First-principles data

- monoclinic In2CdGa5Se6S2 in Cm, mid pair: rVV10 pair interaction energy (negative = attractive) 0.178 eV
- monoclinic Nb2TiC3 in C2/m, (010) facet, t_film = 14.0 Å: SevenNet-l3i5 (machine-learned potential) γ_surf 2.66 J/m2
- antiperovskite Ni3ZnC, substitutional B impurity at the C site, site fraction 1/8: HSE06 N(E) within ~0.4 eV of EF 0.515 states/eV per atom
- rhombohedral B2PSb in R3m, (11-20) facet, t_film = 8.6 Å: HSE06 calculated band gap Eg 0.78 eV
- Ga3B2P3Sb2 in R3m, (11-20) surface, 7.5 Å film: PBEsol electron affinity 4.30 eV
- tetragonal AgCuHgGeSe4 in I-4, substitutional Ga impurity at the Hg site, site fraction 1/4: r²SCAN lattice constant a 5.895 Å, unit-cell edge length c 11.34 Å, ⟨d⟩ from the doped site to its 4 NNs 2.496 Å, change in cell volume per atom -0.772 %
- orthorhombic La2Pd2Cu in Immm, neutral La vacancy, pure-element reservoirs, 40-atom supercell: PBEsol defect formation energy 2.03 eV
- tetragonal Hf3RuCu2 in P4/mmm: SG4 N(E) within ~0.4 eV of EF 0.830 states/eV per atom
- tetragonal Ca2RhN2 in I4/mmm: HSE06 N(E) within ~0.4 eV of EF 0.474 states/eV per atom
- LaN2 in Fm-3m, (110) surface, 4.1 Å film: HSE06 (remark: doubtful: the cells may differ in a second way, such as a distortion that only some of them made, so their differences needn't come from the stated change) electron work function 3.08 eV
- monoclinic CuSeO4 in C2/c, substitutional Nb impurity at the Se site, site fraction 1/6: PBEsol+DMFT maximum long-time d-shell magnetic moment in the paramagnetic phase 0.853 μB, maximum instantaneous local moment of a d shell 0.940 μB
- tetragonal Ni5SbGe2S8 in P-42m, mid pair: r²SCAN N(E) within ~0.4 eV of EF 0.715 states/eV per atom